DFT results

* sodium trifluorocuprate perovskite, element: Na: r²SCAN computed band gap after complete Na removal 1.76 eV